Calculated properties

Σ3 (112)[1-10] symmetric tilt CSL boundary in CsCl-type IrAl with Ir substituted by S, 0.88 nm² per solute atom; r²SCAN (remark: not checked against measurements); minimum segregation energy over all sites, relative to a substitutional site in bulk IrAl (negative if bound) -1.40 eV